r²SCAN gives a missing Si atom near the interface of SiO$_{2}$ with Si(001) (model 3) (4.9 Å into the Si from interface 1, at a site bonded to 4 Si) (remark: one site in one model; one charge is only metastable; a nearby site is lower; a lower state of another sort isn't counted; a broken-symmetry spin state; the same calculation in HSE06 missed its lab check) an E(+1/0) − E$_{V}$, with E$_{V}$ of Si of -0.01 eV.